## Co₂AlGe₂ (P3̄m1)
HSEsol+SOC results
remark: without LO-TO splitting
highest optical phonon frequency at Γ: 371 cm-1

## AgAuBr₂Cl₂ (P1̄), (001) biaxial strain, ε = -1.5%
r2SCAN+D3(BJ) results
remark: without LO-TO splitting
highest optical phonon frequency at Γ: 338 cm-1